Task: estimate the PET-OMat-S (machine-learned potential) result for tetragonal CoCu (P4/nmm).
Answer: shear modulus (Hill average) 68.37 GPa, Young's modulus (Hill average) 179.8 GPa, elastic constant C11 276.6 GPa, elastic constant C12 75.67 GPa, elastic constant C13 137.6 GPa and elastic constant C33 204.9 GPa

Q: What does DFT (PBE) give for orthorhombic MoSe₈TiW₂ (Pmm2) (+1% isotropic strain within the (010) plane)?
A: The density of states within about 0.4 eV of the Fermi level is 0.296 states/eV per atom.

Task: estimate the DFT (PBEsol) result for monoclinic CN₅Nb₆ (P2/m).
Answer: energy of formation -1.12 eV/atom

Q: What does PET-MAD-S 1.6 (machine-learned potential) give for NaGeNO (Pca21) (+3% shear strain between [001] and [010])?
A: The energy relative to the unstrained cell is 1.575 meV/atom and the shear stress is 1.305 GPa.